DFT (LDA) predicts that a sheet of ordered MoS1.5Se0.5 (-2.4% equibiaxial in-plane strain) (remark: doubtful) has an EA of 4.45 eV.
DFT (LDA) gives a sheet of SnS2 (+3% equibiaxial in-plane strain) an EA of 5.55 eV.
HSE06+D3(BJ) gives a sheet of Bi3SbS6 (remark: doubtful) an EA of 5.00 eV.
DFT-PBEsol gives a sheet of InS (on the lattice of InSe) an EA of 4.94 eV.
DFT-PBEsol gives a sheet of ScSbSe2Te (remark: doubtful) an EA of 4.86 eV.
HSE06@PBE predicts that a sheet of HfZrS4 (+3.6% uniaxial strain along a shortest lattice vector, other dimensions held) has an EA of 4.73 eV.
MS2 predicts that a sheet of ordered AsBrCl0.5I1.5 (remark: doubtful) has an EA of 4.03 eV.
optB88-vdW gives a sheet of HfO2 (in the PtO2 lattice) an EA of 3.42 eV.
DFT (LDA) predicts that a sheet of CrCl3 has an EA of 4.79 eV.
DFT-r2SCAN gives a sheet of CoCl2 an EA of 5.35 eV.
DFT-PBE gives a sheet of SnZnSSe (remark: doubtful: it relaxed to a cell whose proportions differ from the given one's by over 8%) an EA of 4.56 eV.
HSE06@PBE gives a sheet of ordered SnS0.5Se0.5 an EA of 3.12 eV.